Within r2SCAN on HSE06 geometries, Sc incorporated on the Ge sublattice in rutile germanium(IV) oxide (0 charge state, S = 1/2, symmetry close to Cs) is found to have an integrated spin density summed over all Ge sites of -0.04 electrons, an integrated spin density summed over all O sites of 1.05 electrons and an integrated spin density summed over all Sc sites of -0.01 electrons. Within PBEsol on HSE06 geometries, Tc incorporated on the Si sublattice in zinc blende Si₀.₅Ge₀.₅ (an ordered alloy, charge 0, spin 1/2, about D2d symmetry) (remark: another electronic state than HSE06's; not a gapped ground state in this method) is found to have an integrated spin density summed over all Ge sites of 0.32 electrons, an integrated spin density summed over all Si sites of 0.36 electrons and an integrated spin density summed over all Tc sites of 0.33 electrons.